gas-phase reaction VCl3(NMe2) → VCl3 + NMe2 by r2SCAN-D4//PBE0-D3(BJ) (remark: not checked against measurements) → bond dissociation enthalpy at 298 K 283.9 kJ/mol